DFT results

formula, symmetry, system, functional, remark, result, experiment
Ga3Al2Sb2As3, No. 44, -, mBJ, -, directionally averaged hole effective mass (harmonic mean) 0.302 m_0, -
8H-zinc(II) sulfide, -, -, r²SCAN, -, directionally averaged hole effective mass (harmonic mean) 0.440 m_0, ZnS (phase not stated): hole mass = 0.59 m_e
HgFI, No. 115, -, PBE+D3(BJ), doubtful, directionally averaged hole effective mass (harmonic mean) 1.155 m_0, -
Hf3Zr3N4O6, No. 8, -, PBE, doubtful, directionally averaged hole effective mass (harmonic mean) 1.464 m_0, -
metatelluric acid, No. 19, -, r2SCAN+D3(BJ), doubtful, directionally averaged hole effective mass (harmonic mean) 5.384 m_0, -
laffittite (AgHgAsS3), -, "-4.5% biaxial strain in (001), no Poisson relaxation", LDA, doubtful, directionally averaged hole effective mass (harmonic mean) 0.751 m_0, -
cubic LaAlO3, Pm-3m, -, PBE+D4, doubtful, directionally averaged hole effective mass (harmonic mean) 0.856 m_0, -
demicheleite-(I) (BiSI), Pnma, "-4.5% uniaxial strain along [100], other dimensions held", r2SCAN+rVV10, doubtful, directionally averaged hole effective mass (harmonic mean) 1.226 m_0, -
HfZr2TiO8, P2, at 6 GPa, PBEsol, doubtful, directionally averaged hole effective mass (harmonic mean) 2.556 m_0, -
MgCrO4, I41/amd, -, LAK, -, directionally averaged hole effective mass (harmonic mean) 3.344 m_0, -
Li2GeTeO6, R3, -1.5% biaxial strain in the (11-20) plane, PBE, doubtful, directionally averaged hole effective mass (harmonic mean) 1.984 m_0; E_strained − E_unstrained 4.969 meV atom⁻¹, -
TiSi2C3, No. 156, -, PW91, -, directionally averaged hole effective mass (harmonic mean) 0.853 m_0, -
Sr2PbMoO6, No. 225, -, PBEsol, -, directionally averaged hole effective mass (harmonic mean) 0.285 m_0, -
Sc4O3Se3, P2/m, -, PBE, -, directionally averaged hole effective mass (harmonic mean) 1.009 m_0, -
CdMnSe2, Pm, "+3% biaxial strain in the (100) plane, other dimensions held", LDA, doubtful, directionally averaged hole effective mass (harmonic mean) 0.344 m_0, -
TaSb2VO10, No. 38, "+2.25% biaxial strain in (010), no Poisson relaxation", PBEsol, doubtful, directionally averaged hole effective mass (harmonic mean) 5.804 m_0; E_strained − E_unstrained 10.33 meV atom⁻¹, -